Calculations on vacancy-assisted iridium migration in molybdenum phosphide (MoP) (P$\bar{6}$m2) (substitutional on the Mo site, paired with a Mo vacancy, chemical potentials limited by the elemental phases or spontaneous vacancy formation, competing compounds neglected) with r2SCAN (remark: this method missed its lab check; a structure wasn't relaxed in its final electronic state; a saddle isn't fully relaxed; an upper bound; diffusion in real samples may be far faster) yield an activation energy of diffusion with equilibrium vacancies (Mo-rich) of 5.88 eV and an activation energy of diffusion with equilibrium vacancies (P-rich) of 4.47 eV. With r2SCAN, we obtain for vacancy-assisted rhodium migration in tungsten (W) (Im$\bar{3}$m) (W-site substitutional–vacancy pair, vacancy also on the W site) (remark: this method missed its lab check on differences between solutes) an activation energy of diffusion with equilibrium vacancies of 4.82 eV and an activation energy of diffusion at a fixed vacancy concentration of 1.21 eV. Calculations on vacancy-assisted chromium migration in RuTi (Pm$\bar{3}$m) (substitutional on the Ti site, paired with a Ti vacancy, chemical potentials limited by the elemental phases or spontaneous vacancy formation, competing compounds neglected) with optB86b-vdW on r2SCAN geometries (remark: the same calculation in r2SCAN missed its lab check; an upper bound; diffusion in real samples may be far faster) yield an activation energy of diffusion with equilibrium vacancies (Ru-rich) of 4.47 eV and an activation energy of diffusion with equilibrium vacancies (Ti-rich) of 6.00 eV. With r2SCAN, we obtain for Be migration by the vacancy mechanism in HfB2 (P6/mmm) (on Hf's site, paired with a vacancy of Hf, rich limits set by the pure elements or spontaneous vacancies, ignoring other compounds) (remark: this method missed its lab check; may not be converged with the cell's size; diffusion in real samples may be far faster) an activation energy of diffusion with equilibrium vacancies (Hf-rich) of 9.32 eV and an activation energy of diffusion with equilibrium vacancies (B-rich) of 6.11 eV. With RPBE on r2SCAN geometries, we obtain for Ge migration by the vacancy mechanism in HfC (Fm-3m) (on Hf's site, paired with a vacancy of Hf, rich limits set by the pure elements or spontaneous vacancies, ignoring other compounds) (remark: the same calculation in r2SCAN missed its lab check; diffusion in real samples may be far faster) an activation energy of diffusion with equilibrium vacancies (Hf-rich) of 10.33 eV and an activation energy of diffusion with equilibrium vacancies (C-rich) of 9.21 eV. Calculations on Mg migration by the vacancy mechanism in ScAl (Pm-3m) (on Sc's site, paired with a vacancy of Sc, rich limits set by the pure elements or spontaneous vacancies, ignoring other compounds) with optB86b-vdW on r2SCAN geometries (remark: the same calculation in r2SCAN missed its lab check; the whole cell distorts, so it may depend on the cell's size; an upper bound; diffusion in real samples may be far faster) yield an activation energy of diffusion with equilibrium vacancies (Sc-rich) of 2.65 eV and an activation energy of diffusion with equilibrium vacancies (Al-rich) of 1.70 eV. Calculations on vacancy-assisted yttrium migration in copper dialuminide (CuAl$_{2}$) (I4/mcm) (substitutional on the Al site, paired with an Al vacancy, chemical potentials limited by the elemental phases or spontaneous vacancy formation, competing compounds neglected) with RPBE on r2SCAN geometries (remark: the same calculation in r2SCAN missed its lab check; an upper bound; diffusion in real samples may be far faster) yield an activation energy of diffusion with equilibrium vacancies (Cu-rich) of 1.64 eV and an activation energy of diffusion with equilibrium vacancies (Al-rich) of 1.86 eV. With r2SCAN, we obtain for Os migration by the vacancy mechanism in RuAl (Pm-3m) (on Ru's site, paired with a vacancy of Ru, rich limits set by the pure elements or spontaneous vacancies, ignoring other compounds) (remark: this method missed its lab check; diffusion in real samples may be far faster) an activation energy of diffusion with equilibrium vacancies (Ru-rich) of 4.26 eV and an activation energy of diffusion with equilibrium vacancies (Al-rich) of 2.83 eV. With RPBE on r2SCAN geometries, we obtain for aluminum vacancy ($\mathrm{V_{Al}}$) diffusion in platinum dialuminide (PtAl$_{2}$) (Fm$\bar{3}$m) (self-diffusion, X-rich limits taken at the pure elements or where vacancies form spontaneously, without other compounds of the system) (remark: the same calculation in r2SCAN missed its lab check; diffusion in real samples may be far faster) an activation energy of diffusion with equilibrium vacancies (Pt-rich) of 1.71 eV and an activation energy of diffusion with equilibrium vacancies (Al-rich) of 3.03 eV. Calculations on vacancy-assisted cadmium migration in ruthenium monosilicide (RuSi) (Pm$\bar{3}$m) (substitutional on the Ru site, paired with a Ru vacancy, chemical potentials limited by the elemental phases or spontaneous vacancy formation, competing compounds neglected) with r2SCAN (remark: this method missed its lab check; may not be converged with the cell's size; diffusion in real samples may be far faster) yield an activation energy of diffusion with equilibrium vacancies (Ru-rich) of 4.22 eV and an activation energy of diffusion with equilibrium vacancies (Si-rich) of 3.95 eV. Calculations on vacancy-assisted scandium migration in nickel monoaluminide (NiAl) (Pm$\bar{3}$m) (substitutional on the Al site, paired with an Al vacancy, chemical potentials limited by the elemental phases or spontaneous vacancy formation, competing compounds neglected) with RPBE on r2SCAN geometries (remark: the same calculation in r2SCAN missed its lab check; an upper bound; diffusion in real samples may be far faster) yield an activation energy of diffusion with equilibrium vacancies (Ni-rich) of 2.36 eV and an activation energy of diffusion with equilibrium vacancies (Al-rich) of 3.40 eV. Calculations on Y migration by the vacancy mechanism in Ni2Al3 (P-3m1) (on Ni's site, paired with a vacancy of Ni, rich limits set by the pure elements or spontaneous vacancies, ignoring other compounds) with r2SCAN (remark: this method missed its lab check; diffusion in real samples may be far faster) yield an activation energy of diffusion with equilibrium vacancies (Ni-rich) of 3.72 eV and an activation energy of diffusion with equilibrium vacancies (Al-rich) of 2.13 eV. With RPBE on r2SCAN geometries, we obtain for vacancy-assisted cobalt migration in zirconium carbide (ZrC) (Fm$\bar{3}$m) (substitutional on the C site, paired with a C vacancy, chemical potentials limited by the elemental phases or spontaneous vacancy formation, competing compounds neglected) (remark: the same calculation in r2SCAN missed its lab check; diffusion in real samples may be far faster) an activation energy of diffusion with equilibrium vacancies (Zr-rich) of 1.56 eV and an activation energy of diffusion with equilibrium vacancies (C-rich) of 2.43 eV. Calculations on Ru migration by the vacancy mechanism in NbSi2 (P6222) (on Nb's site, paired with a vacancy of Nb, rich limits set by the pure elements or spontaneous vacancies, ignoring other compounds) with PBEsol on r2SCAN geometries (remark: the same calculation in r2SCAN missed its lab check; an upper bound; diffusion in real samples may be far faster) yield an activation energy of diffusion with equilibrium vacancies (Nb-rich) of 8.65 eV and an activation energy of diffusion with equilibrium vacancies (Si-rich) of 6.68 eV. With RPBE on r2SCAN geometries, we obtain for In migration by the vacancy mechanism in IrO2 (P42/mnm) (on Ir's site, paired with a vacancy of Ir, rich limits set by the pure elements or spontaneous vacancies, ignoring other compounds) (remark: the same calculation in r2SCAN missed its lab check; diffusion in real samples may be far faster) an activation energy of diffusion with equilibrium vacancies (Ir-rich) of 6.19 eV and an activation energy of diffusion with equilibrium vacancies (O-rich) of 4.37 eV. Calculations on vacancy-assisted yttrium migration in Ti$_{2}$CN (I4$_{1}$/amd) (ordered compound, not a random alloy, X_Ti–V_Ti pair (X = migrating atom)) with PBEsol on r2SCAN geometries (remark: the same calculation in r2SCAN missed its lab check; diffusion in real samples may be far faster) yield an activation energy of diffusion with equilibrium vacancies (against bulk Ti) of 10.40 eV.